We ran rev-vdW-DF2//r2SCAN+rVV10 on the reaction O-[C3H9Si]* + TiBr4 → O-TiBr3* + [C3H9Si]Br at a full inhibitor layer of (dimethylamino)trimethylsilane (bound by SiMe3(NMe2) + H* → SiC3H9* + C2H7N; 2.8 per nm²), less one molecule per cell, on amorphous SiO₂ film surface with an areal OH density of 4.1/nm² (1.45 nm² periodic slab model) (remark: not checked against measurements; one patch of a glass that a learned potential made; the slab has a lower form) and found that its energy of the transition state with respect to the separated reactants is 1.69 eV, its energy barrier with respect to the adsorbed state is 2.13 eV, its reaction energy to the adsorbed products, relative to the separated reactants is 0.35 eV and its ΔEr for non-interacting reactants going to non-interacting products is 0.25 eV.

We ran transition-state theory on rev-vdW-DF2//r2SCAN+rVV10 on the reaction Hf(OtBu)4 → Hf(OtBu)3* + OtBu* (Hf(OtBu)4 = tetrakis(tert-butoxo)hafnium) at a full inhibitor layer of (dimethylamino)trimethylsilane (bound by SiMe3(NMe2) → SiC5H14N* + ½ H2; 1.9 per nm²) on bare Ru(0001) slab (1.57 nm² slab cell, gas phase at 10 Pa) (remark: not checked against measurements; from a constrained structure, not a true saddle; the inhibitors move aside, over an unknown barrier; with estimated vibrations) and found that its log10 k_fwd (k_fwd in s⁻¹, adsorbed reactant) at 250 °C is -19.3.

When the reaction O-[C4H12NSi]* + MoO2Cl2 → O-MoO2Cl* + [C4H12NSi]Cl at a full inhibitor layer of bis(dimethylamino)dimethylsilane (bound by SiMe2(NMe2)2 + H* → SiC4H12N* + C2H7N; 2.0 per nm²), less one molecule per cell, on amorphous MoO₃ with an OH density of 4.1 nm⁻², as a model of native Mo oxide (1.46 nm² slab cell, gas phase at 10 Pa) is calculated with transition-state theory on rev-vdW-DF2//r2SCAN+rVV10 (remark: not checked against measurements; one patch of a glass that a learned potential made; with estimated vibrations), the log10 k_fwd (k_fwd in s⁻¹, adsorbed reactant) at 400 °C is 2.0.

When the reaction AlCl3 → AlCl2* + Cl* at a full inhibitor layer of aniline (bound by aniline → C6H6N* + ½ H2; 5.4 per nm²) on bare Cu(111) (1.48 nm² cell) is calculated with r2SCAN+rVV10 (remark: an inhibitor lifts off the surface, over an unknown barrier; includes a rearrangement of the surface), the Bader charge of the reacting Al atom at the transition state is 2.46 e and the Bader charge of the reacting Cl atom at the transition state is -0.66 e.

When the reaction AlHMe2 → C2H6Al* + H* (by C-H scission, on the surface's metal atoms; AlHMe2 = hydridodimethylaluminium) at a full inhibitor layer of butanethiol (bound by BuSH → C4H9S* + ½ H2; 5.6 per nm²), less one molecule per cell, on clean TiN(100) (1.78 nm² slab cell, gas phase at 10 Pa) is calculated with transition-state theory on rev-vdW-DF2//r2SCAN+rVV10 (remark: not checked against measurements; assumes that the H is carried off; from a constrained structure, not a true saddle; other bonds change too; the inhibitors move aside, over an unknown barrier; the reference layer relaxed to a lower form; with estimated vibrations), the log10 of the net rate per site in s⁻¹ at 150 °C, ignoring competing reactions is -5.9, the log10 of the net rate per site in s⁻¹ at 250 °C, ignoring competing reactions is -5.3 and the log10 of the net rate per site in s⁻¹ at 350 °C, ignoring competing reactions is -4.8.

We ran transition-state theory on ωB97M-V//r2SCAN+rVV10 on the reaction C8H11O3Si* + H2O → C8H12O3Si + OH* at a full inhibitor layer of trimethoxy(phenyl)silane (bound by SiPh(OMe)3 + H* → SiC8H11O2* + CH4O; 2.5 per nm²) on amorphous HfO₂ film surface with an areal OH density of 6.7/nm² (1.19 nm² slab cell, gas phase at 10 Pa) (remark: r2SCAN+rVV10 missed its lab check on layers' densities and losses; a higher saddle may lie on the way; an unconfirmed saddle; one patch of a glass that a learned potential made; the loss may only thin the layer; with estimated vibrations) and found that its log10 of the net rate per site in s⁻¹ at 150 °C, ignoring competing reactions is -4.9, its log10 of the net rate per site in s⁻¹ at 250 °C, ignoring competing reactions is -3.7, its log10 of the net rate per site in s⁻¹ at 350 °C, ignoring competing reactions is -2.9 and its log10 of the net rate per site in s⁻¹ at 450 °C, ignoring competing reactions is -2.4.

When the reaction Ru(EtCp)* + H2 → RuH* + EtCpH on β-Si3N4(0001) with 6.0 OH and 6.0 NH per nm², carrying the product of O-H* + Ru(EtCp)(dmpd) → O-Ru(EtCp)* + Hdmpd (1.50 nm² periodic slab model) is calculated with ωB97M-V//r2SCAN+rVV10 (remark: not checked against measurements; the reference surface relaxed to a lower form; the slab has a lower form), the reaction energy to the adsorbed products, relative to the separated reactants is 0.31 eV.

We ran transition-state theory on ωB97M-V//r2SCAN+rVV10 on the reaction C5H13O3Si* + H2O → C5H14O3Si + OH* at a full inhibitor layer of trimethoxy(propyl)silane (bound by Si(nPr)(OMe)3 + H* → SiC5H13O2* + CH4O; 2.0 per nm²) on W native oxide, modeled as a-WO₃ with 4.1 OH/nm² (1.46 nm² slab cell, gas phase at 10 Pa) (remark: r2SCAN+rVV10 missed its lab check on layers' densities and losses; a higher saddle may lie on the way; one patch of a glass that a learned potential made; with estimated vibrations) and found that its log10 k_fwd (k_fwd in s⁻¹, adsorbed reactant) at 250 °C is -4.1.

When the reaction RuO4 → Ru* + O* + O* + O* + O* (in which further bonds part too) on bare Ta(110) slab (1.23 nm² periodic slab model) is calculated with RPBE//r2SCAN+rVV10 (remark: not checked against measurements; other bonds change too), the reaction energy to the adsorbed products, relative to the separated reactants is -13.56 eV.

When the reaction Mo(NtBu)2(NMe2)2 → C12H29MoN4* + H* (by C-H scission; Mo(NtBu)2(NMe2)2 = bis(tert-butylimido)bis(dimethylamido)molybdenum) on bare Co(0001) slab (1.47 nm² slab cell, gas phase at 10 Pa) is calculated with transition-state theory on optB88-vdW//r2SCAN+rVV10 (remark: r2SCAN+rVV10 missed its lab check on sticking probabilities; with estimated vibrations), the log10 k_fwd (k_fwd in s⁻¹, adsorbed reactant) at 250 °C is 6.7.

When the reaction O-H* + ZnEt2 → O-ZnEt* + C2H6 (ZnEt2 = diethylzinc) at a full inhibitor layer of aniline (bound by aniline + OH* → C6H6N* + H2O; 4.5 per nm²), less one molecule per cell, on amorphous Al₂O₃ film surface with an areal OH density of 7.2/nm² (1.11 nm² periodic slab model) is calculated with HSE06-D3(BJ)//r2SCAN+rVV10 (remark: not checked against measurements; crowded by its periodic images; one patch of a glass that a learned potential made; the slab has a lower form), the energy barrier with respect to the adsorbed state is 0.90 eV.

We ran optB88-vdW//r2SCAN+rVV10 on the reaction AlEt3 → C6H14Al* + H* (by C-H scission; AlEt3 = triethylaluminium) at a full inhibitor layer of butanethiol (bound by BuSH → C4H9S* + ½ H2; 6.1 per nm²), less one molecule per cell, on bare W(110) slab (1.48 nm² periodic slab model) (remark: not checked against measurements; the inhibitors move aside, over an unknown barrier; the reference layer relaxed to a lower form) and found that its reaction energy to the adsorbed products, relative to the separated reactants is -0.33 eV.